DFT-r2SCAN gives monoclinic Na2NiZnO4 [P2/m] (+2.4% uniaxial strain parallel to [100]) a density of states within about 0.2 eV of the Fermi level of 0.234 states/eV per atom, an energy relative to the unstrained cell of 3.323 meV/atom and a uniaxial stress, positive in tension of 4.406 GPa.
DFT-PBEsol predicts that tetragonal AgY2Sc [P4/mmm] has a density of states within about 0.2 eV of the Fermi level of 1.450 states/eV per atom, a mean Fermi velocity of 2.320 10⁵ m/s, a shear modulus (Hill average) of 23.34 GPa, a Young's modulus (Hill average) of 61.57 GPa, an elastic constant C11 of 94.34 GPa and an elastic constant C12 of 27.65 GPa.
DFT-r2SCAN predicts that tetragonal Hf4PtPd [P4/mmm] has a density of states within about 0.2 eV of the Fermi level of 0.546 states/eV per atom, a Drude plasma energy (mean over directions) of 4.856 eV, a Drude plasma energy (in the basal plane) of 5.076 eV, a Drude plasma energy (along c) of 4.385 eV, a resistivity times mean free path, ρλ (mean over directions) of 12.58 10⁻¹⁶ Ω m² and a resistivity times mean free path, ρλ (in the basal plane) of 11.76 10⁻¹⁶ Ω m².
DFT-r2SCAN gives tetragonal ZrAgAl2 [P4/mmm] a density of states within about 0.2 eV of the Fermi level of 0.358 states/eV per atom, a mean Fermi velocity of 6.202 10⁵ m/s, a Drude plasma energy (mean over directions) of 4.816 eV, a Drude plasma energy (in the basal plane) of 4.389 eV, a Drude plasma energy (along c) of 5.574 eV and a resistivity times mean free path, ρλ (mean over directions) of 15.38 10⁻¹⁶ Ω m².
r2SCAN+SOC predicts that Sc2Se [I4/mmm] has a density of states within about 0.2 eV of the Fermi level of 0.754 states/eV per atom.
LAK gives trigonal Co2AgGa2 [P-3m1] a density of states within about 0.2 eV of the Fermi level of 0.663 states/eV per atom, a spin polarisation near the Fermi level of -46.18 % and a largest spin moment on one atom of 1.671 μB.
WC predicts that cubic Y6Al2C [Fm-3m] (keeping the Y6Al2O lattice) has a density of states within about 0.2 eV of the Fermi level of 0.652 states/eV per atom.
DFT-HSE06 gives hexagonal Nb4TaCN4 [P-6m2] a density of states within about 0.2 eV of the Fermi level of 0.199 states/eV per atom.
DFT (LDA) gives tetragonal LaZnSn2Si [I4mm] a density of states within about 0.2 eV of the Fermi level of 0.380 states/eV per atom.
HSE12s gives tetragonal Ti3Au [P4/mmm] (biaxial ε∥ = +1%, (001) plane) a density of states within about 0.2 eV of the Fermi level of 0.584 states/eV per atom, a mean Fermi velocity of 2.723 10⁵ m/s, an energy relative to the unstrained cell of 2.349 meV/atom and a mean in-plane stress, positive in tension of 2.012 GPa.
DFT (LDA) gives rock-salt TiN [Fm-3m] (+1.5% biaxial strain in the (001) plane, other dimensions held) a density of states within about 0.2 eV of the Fermi level of 0.409 states/eV per atom, a mean Fermi velocity of 7.160 10⁵ m/s, a Drude plasma energy (mean over directions) of 7.794 eV, a Drude plasma energy (in the basal plane) of 7.741 eV, a Drude plasma energy (along c) of 7.900 eV and a resistivity times mean free path, ρλ (mean over directions) of 6.010 10⁻¹⁶ Ω m². In experiments on unstrained TiN (Fm-3m), the plasma energy is 7 eV.
TASK predicts that tetragonal Ti2AlSb3 [P-4m2] has a density of states within about 0.2 eV of the Fermi level of 0.416 states/eV per atom.
SCAN gives cubic RuCuAl2 [Fm-3m] a density of states within about 0.2 eV of the Fermi level of 0.363 states/eV per atom and a mean Fermi velocity of 7.594 10⁵ m/s.
DFT (LDA) predicts that tetragonal Cu2SnSiS4 [I-42m] (keeping the Cu2CoSiS4 lattice) has a density of states within about 0.2 eV of the Fermi level of 0.140 states/eV per atom.
DFT (LDA) predicts that orthorhombic NbWB2 [Amm2] has a density of states within about 0.2 eV of the Fermi level of 0.363 states/eV per atom and a mean Fermi velocity of 6.001 10⁵ m/s.
DFT-HSE06 gives tetragonal LaTi2Al4 [I4/mmm] a density of states within about 0.2 eV of the Fermi level of 0.652 states/eV per atom, a shear modulus (Hill average) of 52.40 GPa, a Young's modulus (Hill average) of 132.4 GPa, an elastic constant C11 of 170.2 GPa, an elastic constant C12 of 64.58 GPa and an elastic constant C13 of 53.95 GPa.
r2SCAN+rVV10 predicts that cubic K2ScRuO6 [Fm-3m] (keeping the K2LaRuO6 lattice) has a density of states within about 0.2 eV of the Fermi level of 0.517 states/eV per atom.
DFT-r2SCAN predicts that Cs2NaZnF6 [Fm-3m] (at 4 GPa) (remark: doubtful: the average over energy may be far from the value at the Fermi level itself, and can even change the other way) has a density of states within about 0.2 eV of the Fermi level of 0.892 states/eV per atom.
DFT-r2SCAN gives monoclinic molybdenum diarsenide [C2/m] (C2 before optimization) a density of states within about 0.2 eV of the Fermi level of 0.327 states/eV per atom, a shear modulus (Hill average) of 95.17 GPa, a Young's modulus (Hill average) of 235.8 GPa, an energy relative to the C2/m structure of 0.00 meV/atom, a Poisson's ratio (Hill average) of 0.239 and a longitudinal speed of sound in a polycrystal of 5.883 km/s.
BEEF-vdW gives tetragonal Hf2WPd [P4/mmm] (+3% uniaxial strain parallel to [110]) a density of states within about 0.2 eV of the Fermi level of 0.727 states/eV per atom, a mean Fermi velocity of 4.083 10⁵ m/s, an energy relative to the unstrained cell of 9.506 meV/atom and a uniaxial stress, positive in tension of 5.288 GPa.
PBEsol+SOC predicts that orthorhombic Mn3Mo [Immm] (biaxial ε∥ = -2.4%, (001) plane) has a density of states within about 0.2 eV of the Fermi level of 1.503 states/eV per atom, a largest spin moment on one atom of 1.433 μB and a largest orbital moment on one atom, in size of 0.006 μB.
optB86b-vdW predicts that hexagonal Hf6PtAl2 [P-62m] has a density of states within about 0.2 eV of the Fermi level of 0.864 states/eV per atom.
DFT-r2SCAN predicts that Ba3Ca [Cmmm] has a density of states within about 0.2 eV of the Fermi level of 1.238 states/eV per atom, a Drude plasma energy (mean over directions) of 2.250 eV and a resistivity times mean free path, ρλ (mean over directions) of 34.73 10⁻¹⁶ Ω m².
WC gives rhombohedral Ga4AlN2As3 [R3m] a density of states within about 0.2 eV of the Fermi level of 0.063 states/eV per atom.